Calculated properties

We ran LDA on a neutral sulfur-on-tellurium antisite in In₂STe₂ (Cm, no. 8) (35-atom supercell, referenced to the pure elements) (remark: doubtful: it includes the strain energy of another functional's geometry) and found that its energy of formation is -0.3 eV.
When the neutral copper vacancy (10-fold site) in CuMgAs (P3m1, no. 156) (54-atom supercell, referenced to the pure elements) is calculated with HSE06 (remark: doubtful: it includes the strain energy of another functional's geometry), the energy of formation is -0.2 eV.
When a neutral V-on-Ta antisite (site 2 of 2) in Ta2NbV3N6 (P-6) (36-atom cell, from the pure elements) is calculated with mBEEF (remark: doubtful: it includes the strain energy of another functional's geometry), the energy of formation is 0.6 eV.
We ran LAK on a neutral Ca-on-Pt antisite in CaPt4P2 (P42/mnm) (28-atom cell, from the pure elements) (remark: doubtful: it includes the strain energy of another functional's geometry) and found that its energy of formation is -0.6 eV.
We ran PET-OMAD-S (machine-learned potential) on the neutral gold vacancy in In₄AuNi (P4/mmm, no. 123) (24-atom supercell, referenced to the pure elements) and found that its energy of formation is 1.2 eV.
When a neutral As vacancy (site 2 of 3) in InAl3PAs3 (P3m1) (32-atom cell, from the pure elements) is calculated with PET-OMat-S (machine-learned potential), the energy of formation is 3.7 eV.
We ran HSE06 on neutral interstitial argon in ThRaN₂ (P6₃/mmc, no. 194) (32-atom supercell, referenced to the pure elements) (remark: doubtful: it includes the strain energy of another functional's geometry) and found that its energy of formation is 6.0 eV.
We ran PET-OMat-S (machine-learned potential) on a neutral rhenium self-interstitial in ReAcMgO₆ (P312, no. 149) (27-atom supercell, referenced to the pure elements) and found that its energy of formation is 2.3 eV.
We ran optB88-vdW on a neutral H interstitial in Ti3Ni4Ge2Si2 (C2/m) (33-atom cell, from the pure elements) (remark: doubtful: it includes the strain energy of another functional's geometry) and found that its energy of formation is 0.8 eV.
We ran rev-vdW-DF2 on a neutral N interstitial in PdCu3 (P63/mmc) (24-atom cell, Pd-rich) (remark: doubtful: it includes the strain energy of another functional's geometry) and found that its energy of formation is 1.6 eV.
When a neutral He interstitial in KLiHgF6 (P312) (27-atom cell, from the pure elements) is calculated with HSE06 (remark: doubtful: it includes the strain energy of another functional's geometry), the energy of formation is 0.2 eV.
We ran PBEsol on a neutral platinum-on-iron antisite (next to 4 Co and 10 Fe) in PtCo₂Fe₉ (P4/mmm, no. 123) (24-atom supercell, referenced to the pure elements) and found that its energy of formation is 0.1 eV.
When the neutral indium vacancy in Sn₂In₃IrLa₃ (P31m, no. 157) (27-atom supercell, referenced to the pure elements) is calculated with HSE06 (remark: doubtful: it includes the strain energy of another functional's geometry), the energy of formation is 1.7 eV.
When the neutral yttrium vacancy in InNi₄Y (F4̄3m, no. 216) (24-atom supercell, referenced to the pure elements) is calculated with r²SCAN+rVV10, the energy of formation is 3.1 eV.
When a neutral Mg interstitial in MgSe2 (Pnnm) (24-atom cell, Se-rich) is calculated with PET-OMat-S (machine-learned potential), the energy of formation is 2.1 eV.
We ran LDA on neutral interstitial oxygen in AgPd₉Pt₂ (P4/mmm, no. 123) (24-atom supercell, referenced to the pure elements) (remark: doubtful: it includes the strain energy of another functional's geometry) and found that its energy of formation is 0.1 eV.
When the neutral nickel vacancy in Pb₃NiY₅ (P6₃/mcm, no. 193) (36-atom supercell, referenced to the pure elements) is calculated with PET-OMat-S (machine-learned potential), the energy of formation is 0.1 eV.
We ran PBEsol on the neutral zinc vacancy (4-fold site) in GaZn₃Pt₄Ca₂ (P4̄m2, no. 115) (30-atom supercell, referenced to the pure elements) and found that its energy of formation is 1.4 eV.
We ran r2SCAN on a neutral titanium-on-cobalt antisite (next to 8 Co and 4 Ti) in Co₆MoTi (P4/mmm, no. 123) (32-atom supercell, referenced to the pure elements) and found that its energy of formation is 0.1 eV.
We ran PBEsol on the neutral iodine vacancy (site 1 of 2) in ScNa₂KI₆ (R3, no. 146) (30-atom supercell, referenced to the pure elements) and found that its energy of formation is 2.7 eV.
When a neutral yttrium-on-platinum antisite in PtRhY (Imma, no. 74) (36-atom supercell, referenced to the pure elements) is calculated with r2SCAN, the energy of formation is 2.0 eV.
We ran r2SCAN on a neutral scandium-on-zinc antisite in Zn₃Pt₂Sc (P6/mmm, no. 191) (36-atom supercell, referenced to the pure elements) and found that its energy of formation is -0.3 eV.
When a neutral Mg-on-Cd antisite (site 1 of 3) in MgCd6ZnS8 (P-42m) (32-atom cell, from the pure elements) is calculated with optB88-vdW (remark: doubtful: it includes the strain energy of another functional's geometry), the energy of formation is -1.8 eV.
When a neutral Ti-on-Nb antisite in HfTi4NbN6 (P4mm) (48-atom cell, from the pure elements) is calculated with r2SCAN (remark: doubtful), the energy of formation is -1.7 eV.
When neutral interstitial boron in In₈NiMg₂ (P4/mmm, no. 123) (33-atom supercell, referenced to the pure elements) is calculated with r2SCAN, the energy of formation is 1.8 eV.
When the neutral gallium vacancy (site 1 of 2) in Ga₂MnS₃Te (P1, no. 1) (35-atom supercell, referenced to the pure elements) is calculated with PBEsol, the energy of formation is 2.7 eV.
When the neutral copper vacancy in CuSr₂Ba (R3m, no. 160) (28-atom supercell, referenced to the pure elements) is calculated with r²SCAN+rVV10, the energy of formation is -0.5 eV.
We ran r2SCAN on a neutral W vacancy (next to 4 Ti and 4 W) in TiTaW2 (P-3m1) (36-atom cell, from the pure elements) and found that its energy of formation is 3.9 eV.
We ran PET-OMat-S (machine-learned potential) on a neutral indium-on-gadolinium antisite (site 1 of 2) in InGd₃O₆ (Cmc2₁, no. 36) (40-atom supercell, referenced to the pure elements) and found that its energy of formation is 5.6 eV.
We ran r2SCAN on a neutral ruthenium-on-copper antisite in Cu₂RuHf₃ (P4/mmm, no. 123) (24-atom supercell, referenced to the pure elements) and found that its energy of formation is -1.6 eV.
When the neutral nitrogen vacancy in Mo₃Ti₅C₂N₂ (C2, no. 5) (36-atom supercell, referenced to the pure elements) is calculated with PBEsol, the energy of formation is 3.9 eV.
When a neutral Pd vacancy (site 5 of 5) in MnPd14Ga (P4/mmm) (32-atom cell, from the pure elements) is calculated with HSE06 (remark: doubtful: it includes the strain energy of another functional's geometry), the energy of formation is 1.3 eV.